Calculated properties

SrCoNi2 in R-3m, (11-20) surface, 8.0 Å film by DFT (LDA) => net magnetic moment 0.6 μB/atom
orthorhombic YIr2B2 in Fddd, (010) surface plane, thickness t = 9.2 Å by DFT (LDA) (remark: doubtful: it includes the strain energy of another functional's geometry) => surface energy 2.4 J/m2
tetragonal Pb2Sn2TeS3 in P4/mmm by SevenNet-0 (machine-learned potential) => shear modulus (Hill average) 19.07 GPa, Young's modulus (Hill average) 50.34 GPa, elastic constant C11 101.0 GPa, elastic constant C12 17.43 GPa, elastic constant C13 20.45 GPa, elastic constant C33 101.2 GPa
GaAlPSb in P-4m2, neutral Ga interstitial, 32-atom cell, from the pure elements by r2SCAN+D4 => formation energy 2.4 eV
rhombohedral Mo4CoGaSe2S6 in R3m by DFT-PBEsol => net magnetic moment 0.1 μB/atom
protactinium tetrachloride (PaCl4), slab cut parallel to the (001) plane, ca. 8 Å thick by SCAN+rVV10 => largest spin moment on one atom 1.128 μB
orthorhombic La2CeIn2 in Immm by DFT-PBEsol => volume 30 Å³/atom
Zr2PdNi2, (100) film, about 10 Å thick (on the ordered crystal's own axes), with Au for the outermost Ni by DFT-HSE06 => density of states within about 0.2 eV of the Fermi level 0.538 states/eV per atom
hexagonal LaPtPdIn in P-6m2, (11-20) surface plane, thickness t = 9.2 Å by DFT-HSE06 => work function 3.6 eV
orthorhombic LaAu2Ge2 in Fmmm by DFT-PBEsol => volume 20 Å³/atom
monoclinic MgCdTe2 in Cm, (010) surface plane, thickness t = 11.4 Å by HLE16 => ionization energy 6.9 eV
tetragonal Cr5Ir in P4/mmm by DFT-r2SCAN (remark: doubtful) => lattice constant a 2.955 Å, lattice constant c 9.044 Å
hexagonal Pt3Al2 in P6_3/mmc, (0001) surface plane, thickness t = 6.5 Å by r2SCAN+SOC (remark: doubtful: it includes the strain energy of another functional's geometry) => surface energy 1.1 J/m2
rhombohedral Sc4CoPd2Zn in R-3m, (10-10) surface plane, thickness t = 5.3 Å by DFT-PBEsol => work function 3.4 eV
orthorhombic ZrRuAl in Cmcm, (100) surface plane, thickness t = 4.1 Å by DFT-r2SCAN => surface energy 2.1 J/m2
TiTa2Ge2 in P4/mbm by DFT-r2SCAN => lattice constant a 6.744 Å, lattice constant c 3.567 Å, density 11.36 g/cm³, mean distance to the nearest neighbour 2.584 Å, shortest distance between two atoms 2.550 Å
MgB in R-3m, (11-20) surface, 4.7 Å film by DFT-PBEsol => surface energy 1.7 J/m2
orthorhombic ZrIrSi in Pnma, (100) surface plane, thickness t = 13.0 Å by vdW-DF2 => work function 4.6 eV
trigonal Hf5Si4 in P-31m by DFT-PBEsol => density of states within about 0.4 eV of the Fermi level 0.447 states/eV per atom
rhombohedral FeCo3 in R-3m, (11-20) surface plane, thickness t = 6.2 Å by DFT-PBEsol => density of states within about 0.2 eV of the Fermi level 1.202 states/eV per atom, spin polarisation near the Fermi level -70.45 %, largest spin moment on one atom 2.944 μB
WPtNi in I4mm, (100) surface, 5.4 Å film by vdW-DF3-opt2 => work function 5.1 eV
monoclinic Ga2Al5SiP2Sb6 in Cm, middle pair by DFT-HSE06 => calculated widest gap near the Fermi level 0.510 eV, calculated gap between filled and empty levels 0.000 eV
tetragonal WRu3CoSi5 in P4mm, (110) surface plane, thickness t = 8.2 Å by r2SCAN+rVV10 => density of states within about 0.2 eV of the Fermi level 0.480 states/eV per atom
FrLuS2 in P63/mmc by HSE12 => calculated smallest direct gap 3.604 eV, hole mass (harmonic mean over directions) 0.635 m_e